Formula & Symmetry & Case & Functional & Result \\
\hline
NbMnSi & P-62m & - & DFT-PBEsol & density of states within about 0.2 eV of the Fermi level 0.682 states/eV per atom; spin polarisation near the Fermi level 41.68 %; largest spin moment on one atom 0.694 μB \\
Ta2NbC3 & I4/mmm & +3% shear strain between [100] and [001] & DFT-PBE & density of states within about 0.2 eV of the Fermi level 0.286 states/eV per atom; energy relative to the unstrained cell 5.653 meV/atom; shear stress 5.355 GPa \\
Zr$_3$Sn & Fm-3m & +4.5% uniaxial strain along [111] & PBE+SOC & density of states within about 0.2 eV of the Fermi level 1.467 states/eV per atom; mean Fermi velocity 2.111 10⁵ m/s \\
PtPb & P63/mmc & - & RPBE & density of states within about 0.2 eV of the Fermi level 0.534 states/eV per atom \\
WTiTe$_4$ & - & 2D sheet & revPBE & density of states within about 0.2 eV of the Fermi level 0.681 states/eV per atom \\
TaW$_4$N$_5$ & R-3m & at 8 GPa & DFT-PBE & density of states within about 0.2 eV of the Fermi level 0.636 states/eV per atom \\
PdNi3GeSi3 & Pm & - & DFT-PBEsol & density of states within about 0.2 eV of the Fermi level 0.335 states/eV per atom \\
LuYCo4 & F-43m & spins alternating (001) planes & DFT-PBE & density of states within about 0.2 eV of the Fermi level 1.323 states/eV per atom; largest spin moment on one atom 0.000 μB; energy relative to the ferromagnetic start 40.89 meV per Co atom \\